| crystal | symmetry | case | theory | remark | result |
|---|---|---|---|---|---|
| CdGa2SnAs4 (cadmium gallium tin arsenide) | I-42m, tetragonal | lead incorporated on the tin sublattice, 1-in-5 replacement | hybrid DFT (HSE06) | doubtful: it includes the strain energy of another functional's geometry | ΔE_sub 0.7 eV |
| intermetallic Zr5Fe4Rh | P4/mmm, tetragonal | (110) face, slab thickness = 8.9 Å | HSE03 | doubtful: it includes the strain energy of another functional's geometry | specific surface energy 1.6 J/m2 |
| BiSb2GaTe6 | P1, triclinic | two-dimensional crystal, 1 monolayer | rVV10 | - | enthalpy of formation -0.1 eV/atom |
| Y3MnAlS7 (yttrium manganese aluminum sulfide) | P6_3, hexagonal | arsenic incorporated on the sulfur sublattice (site 3 of 3), 1-in-14 replacement | DFT-LDA | not the ground state; doubtful: the moment doesn't fit the electron count, so bands are partly filled on this k-mesh | M_tot per cell 8.501 μB; maximum spin magnetic moment on a single atom 3.830 μB |
| Ba2LuIrO6 | Fm-3m | neutral Ba vacancy, 30-atom cell | DFT (r2SCAN) | - | mean outward relaxation of the nearest neighbours around the defect 0.059 angstrom; greatest distance moved by any host atom 0.107 angstrom |
| Cs2PdTeO6 | P-3m1, trigonal | (11-20) face, slab thickness = 9.6 Å | HSE12s | - | calculated energy gap 3.6 eV |
| intermetallic La2Zr3Zn2 | R3m, rhombohedral | (11-20) face, slab thickness = 10.2 Å | DFT (PBEsol) | - | DOS within ~0.2 eV of E_F 1.141 states/eV per atom |
| Au6Ag2Ge (gold silver germanide) | Cmmm, orthorhombic | (010) face, slab thickness = 7.0 Å | EV93 | - | calculated energy gap 0.0 eV |